Simulation summary

| Crystal | Space group | Functional | Remark | Energy of mixing from Sc2Zn3Si and Sc2Zn3Ge in the Fmmm structure [meV/atom] |
|---|---|---|---|---|
| Sc4Zn6SiGe | Fmm2, no. 42 | PET-MAD-S 1.6 (machine-learned potential) | doubtful: the cell and its end members may not have kept one structure | 0.118 |